With r2SCAN, we obtain for CdCo2Ge2 (space group C2/m) a density of states N(E) averaged over approximately EF ± 0.4 eV of 0.883 states/eV per atom. Calculations on CoNi4Pd (space group P2/m) with HSE06 (remark: doubtful: the cell isn't fully relaxed) yield a density of states N(E) averaged over approximately EF ± 0.4 eV of 0.330 states/eV per atom, a degree of spin polarisation around EF of -38.66 % and a maximum site-projected spin moment of 2.442 μB. Calculations on HfTaSe4 (space group C2/m) with r2SCAN yield a density of states N(E) averaged over approximately EF ± 0.4 eV of 0.338 states/eV per atom. With WC, we obtain for GaSbTi (space group P4/nmm) a density of states N(E) averaged over approximately EF ± 0.4 eV of 0.792 states/eV per atom. Calculations on NbRu6Si4W (space group I4/mmm) (at 4 GPa) with PBEsol yield a density of states N(E) averaged over approximately EF ± 0.4 eV of 0.491 states/eV per atom. With LDA, we obtain for Al2WZn (space group Fmmm) a density of states N(E) averaged over approximately EF ± 0.4 eV of 0.109 states/eV per atom. Calculations on Ag2Si2Y (space group Fmmm) with LDA yield a density of states N(E) averaged over approximately EF ± 0.4 eV of 0.234 states/eV per atom. Calculations on AlSi5Mo2Ru4 (space group I4/mmm) with r2SCAN yield a density of states N(E) averaged over approximately EF ± 0.4 eV of 0.502 states/eV per atom. With r2SCAN, we obtain for BaP2Ru2 (space group Fmmm) a density of states N(E) averaged over approximately EF ± 0.4 eV of 0.324 states/eV per atom. Calculations on CGe11 (space group P3m1) with optPBE-vdW yield a density of states N(E) averaged over approximately EF ± 0.4 eV of 0.127 states/eV per atom. Calculations on GaP3Sb2 (space group R3) (on the lattice of In2GaP3) with WC yield a density of states N(E) averaged over approximately EF ± 0.4 eV of 0.430 states/eV per atom. With PBEsol, we obtain for Se6Sn5 (space group C2/m) a density of states N(E) averaged over approximately EF ± 0.4 eV of 0.409 states/eV per atom, a GH of 20.06 GPa, a modulus of elasticity (Hill average) of 52.27 GPa, a Poisson's ratio (Voigt–Reuss–Hill average) of 0.303, an aggregate compressional wave velocity VP of 3.435 km/s and an aggregate shear-wave velocity VS of 1.827 km/s.